Computed values

| Compound | System | Method | Remark | Result |
|---|---|---|---|---|
| amorphous Al2O3 on amorphous InGaZn4O7 | O atom (bonded to 1 Al at 1.71 Å and 2 Zn at 1.90 to 1.93 Å; 4.3 Å from the defect's centre; 0.1 Å into the amorphous Al2O3 from the interface) at an O vacancy with 2 N in place of 2 O beside it (charge 0; 1.3 Å into the amorphous Al2O3 from the interface) in a stack | HSE06 ΔSCF | atoms' shifts narrowly missed their lab check; one small model of the interface; includes a wider rearrangement of the stack; atoms move off their sites; includes this model's interface dipole | oxygen 1s binding energy minus its average over the interior of the amorphous InGaZn4O7 lacking the defect -0.57 eV |
| HfSiO4 on (001) silicon | O atom (bonded to 2 Si at 1.64 to 1.66 Å with an angle of 141°; 4.2 Å from the defect's centre; 0.1 Å into the Si from the interface) at a Si dangling bond (backed by three Si) (charge -1; 0.3 Å into the Si from the interface) in a stack | HSE06 ΔSCF | atoms' shifts narrowly missed their lab check; one small model of the interface | O 1s binding energy shift with respect to the same atom without the defect -0.34 eV |
| indium zinc oxide (amorphous, 1 In per 5 Zn) | O atom (neighbours Zn at 1.94 Å (which has 4 O), Zn at 2.00 Å (4 O), Zn at 2.09 Å (5 O), In at 2.17 Å (5 O)), defect-free, melt-quenched sample 2 | r2SCAN ΔSCF | not checked against measurements; a learned potential made the glass | O 1s core-level binding energy shift relative to the O average in the defect-free film 0.16 eV |
| amorphous InGaZnO4 generated with a cooling rate of 3 K/ps | O atom (neighbours Zn at 1.87 Å (which has 4 O), Ga at 1.93 Å (5 O), In at 2.09 Å (5 O)), defect-free, melt-quenched sample 5 | LAK ΔSCF on r2SCAN geometries | not checked against measurements; a learned potential made the glass | O 1s core-level binding energy shift relative to the O average in the defect-free film -0.36 eV |